We ran r2SCAN-L on Mg2IrZn2 in C2/c, no. 15 (remark: doubtful: it includes the strain energy of another functional's geometry) and found that its heat of formation is -0.29 eV atom⁻¹.